Simulation summary

compound & system & method & remark & 0 K thermochemical threshold energy [eV] \\
\hline
gas-phase dissociative electron attachment e⁻ + tBuOH → tBu⁻ + OH & parent molecule: tert-butanol & B2GP-PLYP-D3(BJ)//ωB97X-D3(BJ) & not checked against measurements & 4.08 \\
dissociative attachment process e + InOBr → O + InBr⁻ in the gas phase & - & ωB97M-V//ωB97X-D3(BJ) & not checked against measurements & 1.59 \\
the gas-phase ion-pair formation e⁻ + AlMe(dmae) → AlMe⁺ + dmae⁻ + e⁻ & dmae: 2-dimethylaminoethoxo & PBE0-D3(BJ)//ωB97X-D3(BJ) & not checked against measurements & 10.04 \\
gas-phase negative-ion formation process MgF + e⁻ → F⁻ + Mg & - & PBE0-D3(BJ)//ωB97X-D3(BJ) & not checked against measurements & 1.19 \\
loss of O⁻ from HCOCl on gas-phase electron attachment to leave neutral CHCl & - & r²SCAN-D4//ωB97X-D3(BJ) & not checked against measurements; a ground state's spin is unsure & 6.29 \\
polar dissociation of an isolated SbHF2 molecule to SbHF⁺ and F⁻ by electron impact & - & ωB97M-V//ωB97X-D3(BJ) & not checked against measurements & 9.94 \\
polar dissociation of an isolated RhF(NH2) molecule to Rh(NH2)⁺ and F⁻ by electron impact & - & CCSD(T)//ωB97X-D3(BJ) & not checked against measurements; a ground state's spin is unsure & 8.45 \\
gas-phase ion-pair formation e⁻ + Ni(CO)3(thf) → Ni(CO)3⁻ + THF⁺ + e⁻ & thf: tetrahydrofuran & r²SCAN-D4//ωB97X-D3(BJ) & not checked against measurements & 8.02 \\